Calculated properties

Calculations on Ti substituting for Ca in CaMgY2Au4 in R-3m (1 in 4) with PET-OMat-S (machine-learned potential) yield a ΔE_sub of 1.02 eV.
Calculations on the (100) surface of Gd2CuO4 in I4/mmm (7.7 Å film) with optPBE-vdW yield a magnetic moment per atom of 2.02 μB/atom.
With HSE06 hybrid DFT, we obtain for a sheet of NbS2 (remark: doubtful: this k-mesh is coarse for a metal) a work function φ of 5.27 eV.
Calculations on neutral antisite Te on the S sublattice in Ca₃STe₂ in P6₃/mmc (36-atom cell, from the pure elements) with AM05 (remark: doubtful: it includes the strain energy of another functional's geometry) yield a ΔEf of 0.51 eV.
Calculations on Zr₁₀NiSnSb₄ in C2 with HSE06 hybrid DFT yield a near-Fermi-level density of states (DOS, window half-width ≈ 0.4 eV) of 0.604 states/eV per atom.
Calculations on the Pd₈Al₂Sb(110) surface in C2/m (11.6 Å film) with r2SCAN+SOC (remark: doubtful: it includes the strain energy of another functional's geometry) yield a γ_surf of 1.53 J/m2.
Calculations on the bismuth sesquioxide(010) surface in Pbcn (7.8 Å film) with HISS yield a computed band-gap energy of 4.11 eV. When Bi2O3 (phase not stated) is measured, the band gap is 2.8 eV (n-type electrode).
With DFT (PBEsol), we obtain for the Ir₄Rh₅Ni(110) surface in P4/mmm (3.8 Å film) a work function φ of 5.53 eV.
Calculations on RbLiSnCl₆ in P312 with r2SCAN meta-GGA yield a me* of 1.11 m_e.
Calculations on a neutral Ca monovacancy (site 2 of 2) in Ca₃MgO₄ in P4/mmm (32-atom cell) with r2SCAN meta-GGA yield a mean outward displacement of first-shell atoms from the defect site of 0.092 Å and a largest displacement of a host atom of 0.181 Å.
With DFT (PBEsol), we obtain for the Sr₂TeBr₂(112̄0) surface in P3̄m1 (9.5 Å film) an electron affinity χ of 2.21 eV.
Calculations on Al4Co4Ni4Cu3Ag in Immm with HSE03 yield a computed band-gap energy of 0.00 eV.
Calculations on the pyrite-type plumbic oxide(001) surface (10.8 Å film) with HLE17 yield an ionization energy of 9.23 eV.
With r2SCAN+rVV10, we obtain for a neutral O monovacancy in cubic Mn₇CdO₁₂ (40-atom cell) a near-Fermi-level density of states (DOS, window half-width ≈ 0.4 eV) of 0.182 states/eV per atom, a total magnetic moment per cell of 54.01 μB and a maximum atom-resolved spin moment of 3.794 μB.
With DFT (PBEsol), we obtain for Ti2Ni2Sn in P42/mnm (remark: without LO-TO splitting) a highest Γ-point phonon frequency of 281 cm⁻¹.
Calculations on GaAlSb₂ in Pca2₁ with r2SCAN meta-GGA yield an atomic volume of 26.8 A^3/atom.
Calculations on a neutral Hf monovacancy (site 1 of 3) in Hf₂TiN₂O₃ in Amm2 (48-atom cell) with DFT (PBEsol) (remark: doubtful: two programs disagree under PBEsol) yield a total magnetic moment per cell of 4 μB and a maximum atom-resolved spin moment of 1.023 μB.
With r2SCAN+D3(BJ), we obtain for Bi₂In₃SbTe₉ in Cm an atomic volume of 32.9 A^3/atom.
With r2SCAN meta-GGA, we obtain for Ta substituting for Hf in tetragonal SrHfO3 in I4/mcm (12.5% Ta) (remark: doubtful: the moment doesn't fit the electron count, so bands are partly filled on this k-mesh) a total magnetic moment per cell of 0.556 μB and a maximum atom-resolved spin moment of 0.177 μB.
Calculations on the (001) surface of Pd3AuCu in C2/c (6.7 Å film) with LDA (VWN) yield a near-Fermi-level density of states (DOS, window half-width ≈ 0.2 eV) of 1.373 states/eV per atom.
With r2SCAN meta-GGA, we obtain for a neutral Ga interstitial in GaAl₄P₄As in Cm (30-atom cell, from the pure elements) a ΔEf of 3.87 eV.
With HSE06 hybrid DFT, we obtain for the CrRu₂Zn(110) surface in P4/mmm (6.1 Å film) a work function φ of 4.81 eV.
With r2SCAN meta-GGA, we obtain for Na replacing Mg in wurtzite magnesium selenide (1 in 18) a lattice constant a of 4.234 Å, a c of 6.871 Å, a ⟨d⟩ from the doped site to its 4 NNs of 2.799 Å and a volume change per atom of 1.390 %.
With HISS, we obtain for a neutral Si monovacancy (site 3 of 3) in Si₃CSn₂ in Cm (36-atom cell) a near-Fermi-level density of states (DOS, window half-width ≈ 0.4 eV) of 0.153 states/eV per atom.